Simulation summary

[r²SCAN+rVV10] a single Zn adatom on Os(0001): minimum adatom–Os distance at the TS of the lowest-barrier hop = 2.49 Å, vertical distance above the clean surface's outermost atom at the saddle of the minimum-barrier hop = 2.03 Å, Bader charge at the saddle point of the lowest-barrier hop = 0.33 e, adatom spin moment magnitude (Hirshfeld) at the lowest-barrier hopping saddle point = 0.00 μ_B